Computed values

Task: estimate the the study of a defect (r²SCAN, against HSE06's band edges) result for interstitial H in β-Si3N4 (P63/m).
Answer: ΔHf of the defect at EF = E_VBM + Eg/2 in its most favorable growth limit 2.21 eV

Task: estimate the the study of a defect (r²SCAN, against HSE06's band edges) result for N_i in wurtzite-stannite Cu2MgSiS4.
Answer: ΔHf of the defect at EF = E_VBM + Eg/2 in its most favorable growth limit 3.11 eV and formation energy of the interstitial with the Fermi level at midgap, referenced to the pure element 1.52 eV